DFT results

compound & symmetry & functional & calculated electronic band gap [eV] & lab value \\
\hline
V5RhSi2 & P-4m2 & HISS & 0.0 & - \\
CoTi3 & Immm & r2SCAN & 0.0 & CoTi3 (phase not stated): band gap 0 eV (a metal, no gap) \\
AgInS2 & P3m1 & HSE06 & 1.7 & AgInS2 (phase not stated): band gap 1.9 eV (300 K, thermal gap) \\
thortveitite-type Sc2Ge2O7 & C2/m & DD-RSH-CAM & 8.1 & - \\